First-principles data

Q: What does r2SCAN on r2SCAN+rVV10 geometries give for a slab model of the orthorhombic Pca21 ZrO2 (100) surface (free-standing, 8 cation layers) (polar axis c, bare) (remark: not checked against measurements)?
A: The E_surf (mean of both faces) is 1.51 J/m², the total energy relative to the bulk m-phase (P21/c) is 353.5 meV per cation, the bulk energy difference ΔE, parent phase minus monoclinic (P21/c) phase is 50.0 meV per cation and the size of the vacuum-level shift from one face to the other is 0.00 eV.

Task: estimate the PBEsol on r2SCAN+rVV10 geometries result for a free-standing (011) slab of monoclinic (P21/c) HfO2 with 8 cation layers (with 2 H2O taken up on each face per 37 Å² cell) (remark: the same calculation in r2SCAN+rVV10 missed its lab check).
Answer: E_surf (mean of both faces, relative to the crystal and free H2O at 0 K) 0.16 J/m² and reaction energy per H2O taken up by the bare film (negative if exothermic) -1.716 eV

Task: estimate the r2SCAN on r2SCAN+rVV10 geometries result for an unsupported (101) slab of rutile TiO2 (space group P42/mnm) containing 6 cation layers (2×1 cell, with 2 × (O replaced by NH) on each face per 50 Å² cell) (remark: not checked against measurements).
Answer: E_surf (mean of both faces, relative to the crystal and free NH3 and H2O at 0 K) 1.56 J/m² and reaction energy ΔE per replacement of O with NH on the pristine film, consuming NH3 and releasing H2O (negative if favourable) 0.499 eV

Q: What does r2SCAN+rVV10 give for a free-standing (110) slab of monoclinic (P21/c) Hf0.5Zr0.5O2 with 8 cation layers (Hf and Zr in alternate planes, 2×1 cell, bare) (remark: not checked against measurements)?
A: The E_surf (mean of both faces) is 1.80 J/m², the total energy relative to the bulk m-phase (P21/c) is 538.0 meV per cation, the bulk energy difference ΔE, parent phase minus monoclinic (P21/c) phase is 0.4 meV per cation and the size of the vacuum-level shift from one face to the other is 0.05 eV.

Task: estimate the LDA on r2SCAN+rVV10 geometries result for a free-standing (11-20)-cut membrane of corundum-structured Al2O3 (R-3c) comprising 6 cationic layers (indexed on a 4.8 × 4.8 × 13.0 Å cell, with 2 × (O replaced by NH) on each face per 36 Å² cell) (remark: not checked against measurements).
Answer: E_surf (mean of both faces, relative to the crystal and free NH3 and H2O at 0 K) 3.04 J/m², energy relative to the bulk α (corundum, R-3c) phase and free NH3 and H2O at 0 K 562.0 meV per cation and reaction energy ΔE per replacement of O with NH on the pristine film, consuming NH3 and releasing H2O (negative if favourable) 0.705 eV

Q: What does r2SCAN on r2SCAN+rVV10 geometries give for an unsupported (110) slab of rutile SnO2 (space group P42/mnm) containing 8 cation layers (bare) (remark: not checked against measurements)?
A: The E_surf (mean of both faces) is 1.33 J/m², the relative energy E_rel (bulk P42/mnm rutile = 0) is 222.8 meV per cation and the size of the vacuum-level shift from one face to the other is 0.00 eV.

Task: estimate the r2SCAN+rVV10 result for a free-standing (100) film of 5 cation layers cut from body-centred tetragonal (P42/mnm) ZnO (indexed on a 5.5 × 5.5 × 3.3 Å cell, bare) (remark: not checked against measurements).
Answer: E_surf (mean of both faces) 0.92 J/m², total energy with respect to the bulk wurtzite structure (space group P63mc) 282.5 meV per cation, energy of the crystal that it was cut from relative to the bulk wurtzite (P63mc) phase 76.7 meV per cation and size of the vacuum-level shift from one face to the other 0.00 eV